Q: What does r2SCAN+rVV10 give for wurtzite AlN alloyed with Mg and Zr at 8.33% and 8.33% of the cation sites, respectively (film orientation (0001), biaxial strain -2%, one Al40Mg4Zr4N48 SQS, switching path: uniform, via layered hexagonal) (remark: not checked against measurements)?
A: The barrier height for polarization switching is 473.9 meV per formula unit, the ΔE between final and initial polarization states, E_final − E_initial, with dopants kept on their original sites is 5.8 meV per formula unit and the P_s along c (ΔP/2) is 134.8 μC/cm2.

Task: estimate the hybrid DFT (HSE06) result for Ga on As's site next to O on As's site in zinc-blende GaAs in F-43m (in its lowest form at each charge).
Answer: variation in defect formation energy with Fermi level at the top of the valence band, charge state -1, isotropic volume change of -1.5% -79 meV, variation in defect formation energy with Fermi level at the top of the valence band, charge state -1, isotropic volume change of +1.5% 68 meV, formation energy shift for q = -1 at E_F = E_V under -2% in-plane biaxial strain on (001), energetically preferred orientation -297 meV, formation energy shift for q = -1 at E_F = E_V under +2% in-plane biaxial strain on (001), energetically preferred orientation -88 meV, change in defect formation energy at -1% strain under uniaxial stress along [110] for charge state -1, most favorable orientation, Fermi level at the VBM -124 meV and change in defect formation energy at +1% strain under uniaxial stress along [110] for charge state -1, most favorable orientation, Fermi level at the VBM -58 meV

Task: estimate the HSE06 on r2SCAN geometries result for an O atom (bonded to 1 In and 2 Ga; 3.22 Å from the defect) at interstitial H (charge -1; as a hydroxyl; nearest metals Ga at 2.4 Å, Ga at 2.6 Å, Ga at 2.6 Å, Zn at 2.7 Å and Zn at 2.8 Å) in amorphous In-Ga-Zn oxide (In:Ga:Zn = 1:1:4) (remark: such values missed their lab check; a learned potential made the glass; it may ionize in a larger cell; metals trap two of the electrons, and in HSE06 such forms are almost never as stable as charge +1; includes a lasting rearrangement of the glass).
Answer: ¹⁷O quadrupole coupling C_Q (eQV_zz/h) 4.99 MHz

Task: estimate the HSE06 on r2SCAN geometries result for an In atom (bonded to 5 O at 2.02 to 2.27 Å) in amorphous indium gallium oxide with an atomic In:Ga ratio of 1:1 (no defects, quench #6) (remark: such values missed their lab check, which had only other elements; a learned potential made the glass).
Answer: C_Q(¹¹⁵In) 287 MHz

Q: What does hybrid DFT (HSE06) give for the magnesium–tin complex (MgC–SnC) in C in Fd-3m (charge +1, spin 1/2, about Cs symmetry, nucleus: Sn with 6 C at 1.97 to 2.31 Å and 1 Mg at 2.26 Å, part of the defect, 1.99 Å from the atom with the most spin) (remark: the isotropic part lacks core polarization)?
A: The A(¹¹⁹Sn) principal value (smallest in magnitude) is 726 MHz, the principal ¹¹⁹Sn hyperfine coupling constant of intermediate magnitude is 865 MHz and the largest-magnitude principal value of the ¹¹⁹Sn hyperfine tensor is 883 MHz.

Q: What does r2SCAN+rVV10 give for an MFM capacitor at V = 0 (film: Pca21 Hf0.5Zr0.5O2 (001), both electrodes: Au (110)) (ferroelectric: ordered alloy, 8 cation layers, single domain, electrodes: FCC Au strained to the ferroelectric, interfaces: abrupt, polarization reference: cubic fluorite) (remark: not checked against measurements; the electrode is strained by up to 6.0%; an electrode reconstructed)?
A: The P_⊥ (E = 0, mid-film structure, vs. cubic fluorite) is 55.6 μC/cm2, the electric displacement D at the film center is 55.9 μC/cm2 and the relative change in out-of-plane lattice spacing from bulk to film center at the same in-plane lattice is -0.4 %.

Task: estimate the ωB97M-V/SMD//B3LYP-D4 result for the aqueous scission of the scandium–nitrogen bond in ScCl2(H2O)-NHSc(OH)2(H2O) (a molecular model for ScN) by HF in the presence of H3O⁺ (microsolvated by 3 additional H2O, c(preassociated etchant) = 1 mol/L, entering ligand first adds to the metal center) (remark: this method missed its lab check; the change with temperature is unreliable; a structure keeps a stray imaginary mode; rough, as its top isn't a saddle; the metal has fewer neighbors than in many solids, so may react far more easily than its film; the metal may hold too few waters; ωB97M-V's barriers on metals are below measured ones; forms with a further bridge, which can be much lower, were left out).
Answer: maximum Gibbs energy rise from the reactants or any minimum to a later transition state at 80 °C 69.3 kJ/mol and log₁₀(k_TST/s⁻¹) per bond (80 °C, [preassociated etchant] = 1 M) 2.6

Task: estimate the rev-vdW-DF2 result for the band of the antisymmetric deformation of CH3 bonded to Ir (2 modes per cell) at the reacting site before the step Me* + H* → CH4 (earlier: CH4 dissociates at a bond to H) on Ir(111) (clean) (simulation cell of 1.0 nm²) (remark: such values missed their lab check in r2SCAN+rVV10).
Answer: intensity-weighted band centre (harmonic) 1378 1/cm